Calculated properties

Compound  Case  Theory  Remark  log10 of the forward rate constant in s⁻¹ at 200 °C  log10 of the forward rate constant in s⁻¹ at 300 °C  log10 of the forward rate constant in s⁻¹ at 400 °C
reaction cyclo[C(CH3)CH2CH2CHCH]* → MeCpH* + H* on Sc/Si-terminated ScSi(010) (axes c < a < b)  MeCpH: 1-methylcyclopentadiene  harmonic transition-state theory on r²SCAN+rVV10//rev-vdW-DF2  the same calculation in rev-vdW-DF2 missed its lab check on barriers; the program warned about an electronic state; the barrier may be too low, as DFT didn't follow the whole path  4.8  6.2  7.1